Calculated properties

With HSE06-D3(BJ)//r2SCAN+rVV10, we obtain for the reaction O-Hf(NEtMe)3* + AcOH → O-Hf(NEtMe)2(OAc)* + HNEtMe (co-reactant's ligand exchange; following O-H* + Hf(NEtMe)4 → O-Hf(NEtMe)3* + HNEtMe; the grafted Hf is bonded to one O and one OH of the surface) on α-cristobalite SiO2(101) with 4.9 single Si-OH groups per nm² (1.63 nm² cell) (remark: r2SCAN+rVV10 missed its lab check on barriers; a higher saddle may lie on the way; the saddle may be that of another motion) a forward reaction barrier from the adsorbed state of 0.73 eV and an apparent barrier referenced to separated reactants of -0.14 eV.
With RPBE//r2SCAN+rVV10, we obtain for the reaction OH* → O* + H* (decomposition of an adsorbed fragment; the group's H moves to a surface Si atom that is two bonds from its site, and its O atom bonds to a surface Si atom that is bonded to its site) at the two atoms of one dimer (Si-OH and Si-H) on clean Si(001)-(2×1) apart from the reaction site (2.36 nm² cell) (remark: r2SCAN+rVV10 missed its lab check on barriers; a spin crossing wasn't calculated; its electronic state is in doubt) an energy barrier measured from the start of the path of 1.60 eV and a reverse activation energy of 1.29 eV.